Simulation summary

## Ge$_{5}$Te$_{4}$S (space group Imm2, no. 44), (010) surface, GeS termination above Ge and, on the other side, Ge termination above Te
r²SCAN+rVV10 results
averaged surface energy E$_{surf}$: 0.23 J m-2
mean tensile surface stress τ (in-plane average): -0.3 N/m

## ZnHfN$_{2}$ (space group P3m1, no. 156), (0001) surface, a half-occupied layer of Zn termination above N
r2SCAN results
averaged surface energy E$_{surf}$: 2.22 J m-2
mean tensile surface stress τ (in-plane average): 0.4 N/m

## CaLaMgZn (space group P4mm), (101) surface, ending in La over Zn and, on the other side, ending in Mg over Ca
r2SCAN results
averaged surface energy E$_{surf}$: 0.87 J m-2
mean tensile surface stress τ (in-plane average): 0.4 N/m

## NbPtB (space group Cmcm, no. 63), (110) surface, a half-occupied layer of Pt termination above B and, on the other side, a half-occupied layer of Pt termination above Nb
r2SCAN results
averaged surface energy E$_{surf}$: 2.97 J m-2
mean tensile surface stress τ (in-plane average): 2.7 N/m

## AgMn$_{3}$Cr$_{8}$S$_{16}$ (space group R3m, no. 160), (10-14) surface, 4 S termination above 4 Cr, 4 S and 2 Mn and, on the other side, AgMn termination above 4 S and Cr$_{4}$S$_{4}$
r2SCAN results
averaged surface energy E$_{surf}$: 0.74 J m-2
mean tensile surface stress τ (in-plane average): 0.4 N/m

## DyPdIn (space group P-62m, no. 189), (11-20) surface, In termination above 2 Dy and, on the other side, 2 In termination above 3 Pd
r2SCAN results
averaged surface energy E$_{surf}$: 1.31 J m-2
mean tensile surface stress τ (in-plane average): 1.0 N/m

## Ba$_{2}$Sb$_{2}$O$_{7}$ (space group Imma, no. 74), (110) surface, a half-occupied layer of O termination above O and 2 O
r2SCAN results
averaged surface energy E$_{surf}$: 0.79 J m-2
energy of occupied surface states above the valence band maximum: 0.68 eV
mean tensile surface stress τ (in-plane average): 0.8 N/m

## Zr9Pt11 (space group I4/m), (100) surface, ending in Zr over Zr and 2 Pt and, on the other side, ending in ZrPt3 over Zr
r2SCAN results
averaged surface energy E$_{surf}$: 1.92 J m-2
mean tensile surface stress τ (in-plane average): 1.6 N/m

## LaPd2Ge2 (space group I4/mmm), (001) surface, ending in La over Ge and, on the other side, ending in Ge over 2 Pd
r2SCAN results
averaged surface energy E$_{surf}$: 1.27 J m-2
mean tensile surface stress τ (in-plane average): 0.3 N/m

## Mn3Al9Si (space group P63/mmc), (0001) surface, ending in Si over 3 Al and, on the other side, ending in 3 Al over Mn3Al3
r2SCAN results
averaged surface energy E$_{surf}$: 1.50 J m-2
mean tensile surface stress τ (in-plane average): 0.8 N/m

## MnPd$_{6}$In (space group P4/mmm, no. 123), (001) surface, PdIn termination above 2 Pd and, on the other side, 2 Pd termination above MnPd
r2SCAN results
averaged surface energy E$_{surf}$: 1.40 J m-2
mean tensile surface stress τ (in-plane average): 2.3 N/m

## Y$_{5}$Zn$_{4}$Al (space group P4/mmm, no. 123), (001) surface, Zn termination above Y, Zn, Y, Zn, Y and Al and, on the other side, Y termination above Zn, Y and Al
r2SCAN results
averaged surface energy E$_{surf}$: 1.39 J m-2
mean tensile surface stress τ (in-plane average): 1.1 N/m

## HoPd2Sn (space group Fm-3m), (111) surface, ending in Ho over Pd and, on the other side, ending in Pd over Sn
r2SCAN results
averaged surface energy E$_{surf}$: 1.35 J m-2
mean tensile surface stress τ (in-plane average): 2.7 N/m

## Zr$_{2}$CO (space group R-3m, no. 166), (0001) surface, Zr termination above C and, on the other side, O termination above Zr
r2SCAN results
averaged surface energy E$_{surf}$: 1.57 J m-2
mean tensile surface stress τ (in-plane average): -0.1 N/m

## CaYPd4In2 (space group P-6m2), (10-11) surface, ending in half a plane of In over Ca and, on the other side, ending in half a plane of In over Y
r2SCAN results
averaged surface energy E$_{surf}$: 1.20 J m-2
mean tensile surface stress τ (in-plane average): 1.0 N/m

## Magnéli phase V$_{7}$O$_{13}$, (001) surface, O termination above O and 2 V and, on the other side, O termination above V$_{2}$O, O and O
r2SCAN results
averaged surface energy E$_{surf}$: 1.17 J m-2
mean tensile surface stress τ (in-plane average): 0.0 N/m

## CoPd3Cu2 (space group P4/mmm), (001) surface, ending in Pd over Cu, Pd and Co and, on the other side, ending in Cu over Pd and Co
r2SCAN results
averaged surface energy E$_{surf}$: 1.83 J m-2
mean tensile surface stress τ (in-plane average): 0.8 N/m

## Ni$_{2}$Zn$_{3}$Ge (space group Fd-3m, no. 227), (100) surface, a half-occupied layer of Zn termination above Zn
r2SCAN results
averaged surface energy E$_{surf}$: 1.26 J m-2
mean tensile surface stress τ (in-plane average): 1.1 N/m

## Co$_{21}$Ge$_{2}$B$_{6}$ (space group Fm-3m, no. 225), (100) surface, 2 Ge termination above B and, on the other side, B termination above 4 Co
r2SCAN results
averaged surface energy E$_{surf}$: 2.31 J m-2
mean tensile surface stress τ (in-plane average): 0.9 N/m

## YMgIn (space group P-62m, no. 189), (10-10) surface, In termination above Y and, on the other side, Mg termination above YMgIn
r2SCAN results
averaged surface energy E$_{surf}$: 1.20 J m-2
mean tensile surface stress τ (in-plane average): 0.7 N/m

## Ba$_{2}$PdGa$_{10}$ (space group I4/mmm, no. 139), (001) surface, a half-occupied layer of Ba termination above Ga
r2SCAN results
averaged surface energy E$_{surf}$: 0.98 J m-2
mean tensile surface stress τ (in-plane average): 0.9 N/m

## Er5Ge3C (space group P63/mcm), (10-10) surface, ending in Er over Ge and, on the other side, ending in Er over ErGeC
r2SCAN results
averaged surface energy E$_{surf}$: 1.40 J m-2
mean tensile surface stress τ (in-plane average): 0.6 N/m

## Mg$_{2}$MnTe$_{3}$ (space group Cc, no. 9), (010) surface, Mg$_{2}$Te$_{2}$ termination above MgMnTe$_{2}$ and, on the other side, MgMnTe$_{2}$ termination above MgMnTe$_{2}$
r²SCAN+rVV10 results
averaged surface energy E$_{surf}$: 0.48 J m-2
mean tensile surface stress τ (in-plane average): 0.2 N/m

## Ca$_{3}$Zn$_{4}$In$_{2}$ (space group C2/m, no. 12), (20-1) surface, Zn termination above Zn and, on the other side, Ca termination above Zn
r2SCAN results
averaged surface energy E$_{surf}$: 0.89 J m-2
mean tensile surface stress τ (in-plane average): 0.3 N/m